{"formula": "LuAgS₂", "sg": "No. 109", "case": "P = 1.5 GPa", "xc": "BLYP+D3", "remark": "doubtful", "electron band mass [mₑ]": 0.27}
{"formula": "C₉H₆CrO₃ (benchrotrene)", "sg": "No. 11", "case": "P = 2 GPa", "xc": "TASK", "electron band mass [mₑ]": 2.87}